PBEsol predicts that the band of the O-H stretch of weakly hydrogen-bonded OH bonded to Si (the 3rd highest in wavenumber of 3 such; one mode per cell) at the reacting site after the step Hf-O-H* + TiCl4 → Hf-O-TiCl3* + HCl (earlier: HfCl4 binds at O-H and loses Cl as HCl, then H2O replaces the grafted group's Cl with OH, releasing HCl (three times)) on α-cristobalite SiO2(101) with 4.9 single silanols per nm² (1.6 nm² cell) (remark: the product may have lower forms) has a mean length of the stretching bonds of 0.990 Å.